Calculated properties

Formula & Symmetry & Theory & Magnetic moment [μB/atom] \\
\hline
ScNbF7 & I4/mmm & r²SCAN+rVV10 & 0.0 \\
CuSc2GaO6 & C2/m & r²SCAN+U & 0.0 \\
YbSiBr6 & P-3 & r²SCAN+rVV10 & 0.0 \\
NaC4O3N2H4Br & C2/c & r2SCAN meta-GGA & 0.0 \\